DFT results

| compound | symmetry | theory | E$_{exfol}$ [meV/Å²] | monolayer ionization potential [eV] | isolated-layer net areal moment density m/A [μB per nm²] | computed difference between the minimum direct gap and the fundamental band gap of the freestanding monolayer [eV] | computed bandgap difference ΔE$_{g}$ (isolated layer minus bulk crystal) [eV] |
|---|---|---|---|---|---|---|---|
| In$_{2}$CdF$_{4}$ | I4/mmm | rev-vdW-DF2 | 22.7 | 5.28 | 0 | 1.16 | 0.47 |